Computed values

At the DFT-r2SCAN level, Be2 Ni1 Si1 Y2 [Pmm2] shows a calculated band gap of 0.00 eV.

At the r²SCAN+U level, Ni5 O6 [C2/m] shows a calculated band gap of 0.00 eV.

At the r²SCAN+U level, Fe1 O3 Sb1 [Pnma] shows a calculated band gap of 0.97 eV.

According to HSE06+D3, Ag2 Cd1 Si1 Te4 [I-42m] has a calculated band gap of 1.24 eV.

At the DFT-HSE06 level, Hf1 O6 Pb2 Ti1 [R3] shows a calculated band gap of 3.43 eV.

At the DFT-HSE06 level, Cs2Tl2PdSn2Te9 [P4/mbm] shows a calculated band gap of 1.32 eV.

At the DFT-HSE06 level, Li2Ba3Te2F4 [I4/mmm] shows a calculated band gap of 3.43 eV.

According to DFT-HSE06, I2 Nb1 Se2 [C2/m] has a calculated band gap of 1.80 eV.

At the r²SCAN+rVV10 level, In7 Ir9 S24 [R3] shows a calculated band gap of 1.03 eV.

At the DFT-HSE06 level, Ag2 Br4 Hg1 [Cmmm] shows a calculated band gap of 1.79 eV.

According to optB86b-vdW, Ac1 N1 [R3m] has a calculated band gap of 0.57 eV.

According to DFT-HSE06, Co1 N2 Ti1 [I-42d] has a calculated band gap of 1.68 eV.

According to r²SCAN+rVV10, Ag1 S8 Tl5 [P-4] has a calculated band gap of 0.26 eV.

According to r²SCANh, F1 La1 N2 Si1 [C2221] has a calculated band gap of 2.02 eV.

At the DFT-r2SCAN level, RbCo4Te4 [C2/m] shows a calculated band gap of 0.00 eV.

According to DFT-HSE06, Tl4PdI6 [P4/mnc] has a calculated band gap of 1.36 eV.

At the DFT-HSE06 level, Ga4Al2P4S3 [Cmc21] shows a calculated band gap of 3.00 eV.

According to DFT-HSE06, Cs2 H3 Rb1 [P-3m1] has a calculated band gap of 3.38 eV.

At the r²SCAN+U level, Cu1 O5 Sc3 [C2/c] shows a calculated band gap of 3.04 eV.

According to r²SCAN+rVV10, Na1 Te4 Y1 Zn2 [P-3m1] has a calculated band gap of 1.10 eV.

According to DD-RSH-CAM with spin-orbit coupling, O6 Pb1 Sn1 Ti1 Zr1 [R3m] has a calculated band gap of 3.48 eV.

According to evGW0, Cs2In2O3 [R32] has a calculated band gap of 2.89 eV.

At the DD-RSH-CAM with spin-orbit coupling level, corundum-type Mg4Ta2O9 shows a calculated band gap of 7.63 eV.

According to DFT-HSE06, Ca1 O6 Pd3 [Cmmm] has a calculated band gap of 1.20 eV.